First-principles data

formula, symmetry, functional, V/N [Å^3/atom]
monoclinic Sr3Ca5Mn7TiO24, Cm, r²SCAN+U, 10.7
rhombohedral Ba2Pd3Sn, R-3m, r2SCAN, 23.8
monoclinic Cs3SbAt, C2/m, r²SCAN+rVV10, 54.5
hexagonal TiSnSe2, P-6m2, r2SCAN, 23.9